amorphous In-Zn-O with In:Zn = 2:1, O atom (neighbours Zn at 1.88 Å (which has 5 O), Zn at 1.90 Å (4 O), In at 2.05 Å (5 O)), sample 8, generated by quenching, no defect introduced, smeared by 1 eV, energy axis anchored to the peak position measured for ZnO
functional: r2SCAN with half a core hole
remark: such values missed their lab check; a learned potential made the glass
photon energy of the 5th of 5 absorption maxima at the oxygen K edge: 546.0 eV